{"formula": "the reaction Ru(CO)5* → Ru(CO)4* + CO* on Al-terminated RuAl(100) precovered with 3.1 CH3CH(CH2)CH3 per nm²", "case": "1.61 nm² cell", "xc": "rev-vdW-DF2", "stretched Ru-C bond length in the TS geometry (bond breaking) [Å]": 2.74, "imaginary frequency of the transition state (magnitude, rigid slab) [cm-1]": 65, "q_ads(TS), net Bader charge [e]": -2.67, "zero-point energy correction to the forward activation energy [eV]": -0.03}
{"formula": "reaction Ru(cymene)(chd)* → Ru(chd)* + cymene* on Ru(10-15) precovered with 5.9 NH per nm²", "case": "1.69 nm² cell, chd: 1,3-cyclohexadiene, cymene: p-cymene", "xc": "rev-vdW-DF2", "remark": "the barrier may be far too high, as the path may not begin at the reactant's lowest pose; the layer rearranges into a higher form than its reference, and a lower one may exist; the search may have missed a lower arrangement of the layer", "stretched Ru-C bond length in the TS geometry (bond breaking) [Å]": 3.15, "imaginary frequency of the transition state (magnitude, rigid slab) [cm-1]": 48, "q_ads(TS), net Bader charge [e]": -0.65, "zero-point energy correction to the forward activation energy [eV]": 0.00}